With DFT (PBE), we obtain for cubic Cs3Sb (space group Fm-3m) (+0.8% biaxial strain in the (110) plane) a density of 4.183 g/cm³, a mean distance to the nearest neighbour of 4.045 Å, a shortest distance from Sb to its first shell of neighbours of 4.042 Å, a longest distance from Sb to its first shell of neighbours of 4.085 Å and a strain normal to the (110) plane of -0.447 %. In the lab, unstrained Cs3Sb (cubic, Fm-3m) shows a density of 4.4 g/cm³. With DFT (PBEsol), we obtain for ordered Si0.5Sn0.5 (space group Cm) a density of 4.564 g/cm³, a mean distance to the nearest neighbour of 2.513 Å, a lattice constant a of 13.98 Å, a lattice constant b of 4.216 Å, a lattice constant c of 7.354 Å and a β of the conventional cell of 99.75 °. With DFT (PBE), we obtain for Nb (remark: doubtful) a density of 8.530 g/cm³. Experimentally, it has a density of 8660 kg/m³ (293 K). Calculations on InBPAs (space group R3m) with DFT (r2SCAN) yield a density of 5.160 g/cm³, a mean distance to the nearest neighbour of 2.143 Å, a lattice constant a of 3.123 Å, a lattice constant c of 26.47 Å and a mean distance from the In site to its 4 nearest neighbours of 3.007 Å.